First-principles data

## LiCo6Bi4 (P-6m2)
GGA-PBE results
density: 10.17 g/cm³
mean distance to the nearest neighbour: 2.579 Å
lattice constant a: 7.398 Å
lattice constant c: 4.123 Å
mean distance from the Bi site to its first shell of neighbours: 2.666 Å

## Ru7Co (No. 38), +0.5% [001] uniaxial strain
GGA-PBEsol results
longest distance from Ru to its first shell of neighbours: 2.713 Å
mean transverse strain: -0.124 %